HSE06 on r²SCAN geometries run on amorphous GaZnO_x (Ga/Zn = 1/1), O atom (bonded to 2 Ga and 1 Zn; 3.23 Å from the defect) at an O vacancy (charge 0; the missing O was bonded to 1 Ga and 3 Zn; nearest metals Zn at 1.5 Å, Ga at 1.7 Å, Zn at 1.8 Å, Zn at 2.5 Å and Ga at 3.3 Å) (remark: such values missed their lab check; a learned potential made the glass) finished: ¹⁷O QCC (C_Q) = 5.41 MHz
HSE06 on r²SCAN geometries run on amorphous InGaO_x (In/Ga = 1/5), O atom (bonded to 3 Ga; 2.56 Å from the defect) at an O vacancy holding one H (charge -1; as H on metal; the missing O was bonded to 3 Ga; nearest metals Ga at 1.9 Å, Ga at 2.0 Å, Ga at 2.6 Å, Ga at 3.2 Å and Ga at 3.4 Å) (remark: such values missed their lab check; a learned potential made the glass; metals trap two of the electrons, and in HSE06 such forms are almost never as stable as charge +1) finished: ¹⁷O QCC (C_Q) = 5.06 MHz
LAK on r²SCAN geometries run on amorphous form of InGaZnO4, O atom (bonded to 1 In and 2 Zn; 2.67 Å from the defect) at an O vacancy (charge +2; the missing O was bonded to 1 In, 1 Ga and 1 Zn; nearest metals Ga at 2.1 Å, Zn at 2.1 Å, In at 2.5 Å, Ga at 3.0 Å and Zn at 3.4 Å) (remark: such values missed their lab check; a learned potential made the glass) finished: ¹⁷O QCC (C_Q) = 4.64 MHz
LAK on r²SCAN geometries run on amorphous indium gallium zinc oxide with an atomic ratio of In:Ga:Zn = 2:1:1, O atom (bonded to 1 Ga and 2 Zn; to 1 In, 1 Ga and 2 Zn without the defect; 3.62 Å from the defect) at an O vacancy holding one H (charge +1; as H on metal; the missing O was bonded to 2 In and 1 Ga; nearest metals In at 2.1 Å, In at 2.4 Å, Zn at 2.6 Å, Ga at 2.7 Å and Zn at 3.1 Å) (remark: such values missed their lab check; a learned potential made the glass) finished: ¹⁷O QCC (C_Q) = -3.67 MHz